HISS predicts that a Li atom occupying a Ga lattice site (LiGa) (12-fold site) in Ga5 Ir1 Zr1 (P4/mmm) (substitution level 1/20) has a density of electronic states g(E) within roughly 0.4 eV on either side of the Fermi level of 0.267 states/eV per atom.

HSE predicts that a Cd atom occupying a Sn lattice site (CdSn) in Sn1 Y1 Zn1 (P6_3/mmc) (substitution level 1/12) has a density of electronic states g(E) within roughly 0.4 eV on either side of the Fermi level of 0.167 states/eV per atom.

rVV10 predicts that a neutral Te vacancy (site 2 of 4) in TaMo3S4Te4 (Pm) (24-atom cell) has a density of electronic states g(E) within roughly 0.4 eV on either side of the Fermi level of 0.277 states/eV per atom.

GGA-PBEsol predicts that a W atom occupying a vanadium lattice site (W_V) in Ge1 Si1 Ti2 V2 (P4mm) (substitution level 1/8) has a density of electronic states g(E) within roughly 0.4 eV on either side of the Fermi level of 0.584 states/eV per atom.